Task: estimate the PBE+SOC result for bcc V.
Answer: N(E) within ~0.4 eV of E_F 1.646 states/eV per atom